First-principles data

formula & space group & system & method & result \\
\hline
YSc2AlN4 & Pmmm & - & PBEsol & volume 11.3 Å³ per atom \\
HfAu2Mg & No. 123 & - & SevenNet-l3i5 (machine-learned potential) & bulk modulus 104 GPa \\
MgZnO2 & P-3m1 & +0.5% uniaxial strain along [0001] & rigid-ion Morse (force field) & volume 9.3 Å³ per atom \\
CsRb2TlCl4 & No. 10 & - & HSE06 & mean electron mass 0.68 electron masses \\